{"compound": "α-cristobalite SiO2(101) surface with 4.9 single silanol groups per nm²", "system": "band of the symmetric C-H stretch of CH2 bonded to two C (mixed with the C-H stretch of CH bonded to two C and Ir; the higher in wavenumber of 2 such; 2 modes per cell) at the reacting site after the step O-H* + Ir(EtCp)(cod) → O-Ir(cod)* + EtCpH (cod = 1,5-cyclooctadiene), in-plane cell area of 1.6 nm²", "method": "rev-vdW-DF2", "remark": "the product may have lower forms", "⟨d⟩ of the stretching bonds [Å]": 1.103}